| crystal | functional | remark | forward barrier on the proposed reaction coordinate, measured from the adsorbed reactant [eV] |
|---|---|---|---|
| surface reaction Al(CH3CH(CH2)CH3)(C5H5)(ad) → Al(CH3CH(CH2)CH3)(ad) + C5H5(ad) on Al-terminated NiAl (100) | RPBE//rev-vdW-DF2 | an adsorbate's ring lies on the surface, and has nearly left its metal; no saddle, as the path falls straight to the products | 0.13 |
| dissociation of adsorbed SiClI into adsorbed SiI and Cl on the Si/Ti-terminated Ti5Si3(0001) surface | rev-vdW-DF2 | this method missed its lab check; the program warned about an electronic state; no saddle, and the path may rise further | 0.24 |